Simulation summary

Calculations on BaPt(AsO4)2 [No. 12] with r2SCAN meta-GGA yield a formation energy of -1.6 eV per atom.